tricalcium tellurate in P21/c, n-type carriers by HSE06 + spin-orbit coupling -> maximum PF/τ at room temperature 3.5 ×10¹⁰ W/(m K² s), maximum PF/τ at 600 K 14 ×10¹⁰ W/(m K² s), maximum PF/τ at 900 K 26 ×10¹⁰ W/(m K² s)
CaBiRuO6 in P-31c by DFT-r2SCAN -> one-dimensional rms displacement of Ca atoms at 0 K 0.049 Å, one-dimensional rms displacement of Bi atoms at 0 K 0.030 Å, one-dimensional rms displacement of Ru atoms at 0 K 0.033 Å, one-dimensional rms displacement of O atoms at 0 K 0.057 Å
GeSiON2 in P21 by DFT-r2SCAN -> upper limit of the phonon spectrum 1119 cm-1, highest longitudinal-optic mode frequency at the Brillouin zone centre 1119 cm-1, phonon band center 536 cm-1, Debye temperature Θ_D based on the mean phonon frequency ⟨ω⟩ 1028 K, widest gap in the phonon density of states 175 cm-1, E_ZPE 99.7 meV/atom
BiMnSbO6 in P-31c by r²SCAN+U -> total magnetic moment per atom 0.00 μB per atom
NiSiSe3 in C2/m, at 300 K by r²SCAN+rVV10 -> median group velocity of heat-carrying phonons along the direction of lowest thermal conductivity 1.0 km s⁻¹, median lifetime of the phonons responsible for heat conduction along the hardest heat-flow direction 27 ps
Ba4Hf3S10 in I4/mmm, p-type transport by r²SCAN + spin-orbit coupling (remark: The undoped crystal's own electrons and holes change the coefficient by 10 μV/K or more up to 10¹⁹ per cm³ at 900 K, and the second set's often at heavier doping and lower temperature too. Those values hang on the gap, and on giving electrons and holes the same relaxation time. r2SCAN usually makes a gap too narrow. HSE06 gives these bands a gap of 1.43 eV) -> 300 K Seebeck coefficient when doped to 1e+18 carriers per cubic centimeter 648 μV/K, 300 K Seebeck coefficient when doped to 1e+19 carriers per cubic centimeter 452 μV/K, 300 K Seebeck coefficient when doped to 1e+20 carriers per cubic centimeter 268 μV/K, 300 K Seebeck coefficient when doped to 1e+21 carriers per cubic centimeter 104 μV/K
BiMg2InO6 in R3 by DFT-r2SCAN -> average phonon frequency of the Bi atoms 159 cm-1, average phonon frequency of the Mg atoms 324 cm-1, average phonon frequency of the In atoms 170 cm-1, average phonon frequency of the O atoms 430 cm-1
AlCmO3 in R-3c by DFT-r2SCAN -> average phonon frequency of the Al atoms 432 cm-1, average lattice vibration frequency projected onto Cm 99 cm-1, average phonon frequency of the O atoms 446 cm-1
magnesium thioaluminate in Pnma, p-type transport by HSE06 + spin-orbit coupling -> maximum PF/τ at room temperature 18 ×10¹⁰ W/(m K² s), maximum PF/τ at 600 K 39 ×10¹⁰ W/(m K² s), maximum PF/τ at 900 K 48 ×10¹⁰ W/(m K² s)
CaPt3P in P4/nmm by DFT-r2SCAN -> energy below which phonons contribute half of the electrical resistivity at 77 K 7.4 meV
Zr2Ni2AlBi in I-42d by DFT-r2SCAN -> average on-site harmonic force constant for zirconium 176 N/m, average on-site harmonic force constant for nickel 138 N/m, average on-site harmonic force constant for aluminum 127 N/m, average on-site harmonic force constant for bismuth 179 N/m
C8H16Au2N8Zn in C2/m by r²SCAN+rVV10 -> percentage change in lattice constant a for a volume change of 1% 0.02, percent change in lattice parameter b per 1% change in volume 0.23, percent expansion of the c axis for 1% volume expansion 0.32